Calculated properties

TlCdCl3 (thallium cadmium chloride) [Pnma] / r²SCAN+rVV10 / magnetization M 0.00 μB per atom
ZnSi2As2 [I4_1/amd] / DFT-r2SCAN / magnetization M 0.00 μB per atom
ScBaTlBr6 [P321] / r²SCAN+rVV10 / magnetization M 0.00 μB per atom
MgS2 [Pa-3] / DFT-r2SCAN / magnetization M 0.00 μB per atom
SbAsO4 [P2_1/m] / r²SCAN+rVV10 / magnetization M 0.00 μB per atom
Cs3GaWO6 [P1] / DFT-r2SCAN / magnetization M 0.00 μB per atom
BiPtPd [I4/mmm] / DFT-PBE / magnetization M 0.00 μB per atom
CsKS [Pnma] / DFT-PBEsol / magnetization M 0.00 μB per atom